Computed values

## CaCuF4 in I4/mcm, tetragonal, neutral Cu vacancy (V_Cu), 24-atom host supercell
PBE results
remark: doubtful: the moment doesn't fit the electron count, so bands are partly filled on this k-mesh
net spin moment of the cell: 2.694 μB
largest spin moment on one atom: 0.951 μB

## GaAlO3 in R-3, rhombohedral, Zn dopant on an Al site (Zn_Al), 7.14% Zn doping
PBE results
net spin moment of the cell: 1 μB
largest spin moment on one atom: 0.118 μB

## demicheleite-(I) (BiSI), Te dopant on an I site (Te_I), 1 out of 8
LDA results
net spin moment of the cell: 1 μB
largest spin moment on one atom: 0.749 μB

## ordered Mg0.25Cd0.75S0.5Se0.5 in P3m1, trigonal, Au dopant on a Mg site (Au_Mg), 1 out of 4
PBEsol results
remark: doubtful: the moment doesn't fit the electron count, so bands are partly filled on this k-mesh
net spin moment of the cell: 0.559 μB
largest spin moment on one atom: 0.131 μB

## ordered Ga0.5Al0.5P in Cm, monoclinic, Ni dopant on an Al site (Ni_Al) (site 1 of 2), +0.8% (001) biaxial strain ({311} of the parent cubic lattice), 12.5% Ni-doped
PBE results
remark: doubtful: the moment doesn't fit the electron count, so bands are partly filled on this k-mesh
net spin moment of the cell: 2.006 μB
largest spin moment on one atom: 0.852 μB

## TiSiC2 in R3m, rhombohedral, N dopant on a C site (N_C) (next to 1 Si and 3 Ti), 1 out of 14
PBE results
remark: doubtful: the moment doesn't fit the electron count, so bands are partly filled on this k-mesh
net spin moment of the cell: 0.572 μB
largest spin moment on one atom: 0.090 μB

## Pb3Ti2SnO9 in P4mm, tetragonal, neutral H at an interstitial site (H_i), 30-atom host supercell
r2SCAN results
net spin moment of the cell: 1 μB
largest spin moment on one atom: 0.257 μB

## ordered MgGe0.5Si0.5N2 in Pc, monoclinic, C dopant on a N site (C_N) (site 2 of 4), 1 out of 16
LDA results
net spin moment of the cell: 1 μB
largest spin moment on one atom: 0.313 μB

## Na2Sr2CS in P-6, hexagonal, As dopant on a S site (As_S) (site 2 of 3), 1 out of 6
PBEsol results
remark: doubtful
net spin moment of the cell: 0.997 μB

## ordered Hf0.25Ti0.75O2 in C222, orthorhombic, N dopant on an O site (N_O) (site 2 of 3), 1 out of 24
LDA results
remark: doubtful
net spin moment of the cell: 1 μB

## MgBi2TiO6 in R3, rhombohedral, neutral Bi vacancy (V_Bi) (site 2 of 2), 30-atom host supercell
revPBE results
net spin moment of the cell: 0.996 μB
largest spin moment on one atom: 0.219 μB

## InHF2 in P4/mmm, O substituting for F, 12.5% O
LDA results
net spin moment of the cell: 0.969 μB
largest spin moment on one atom: 0.908 μB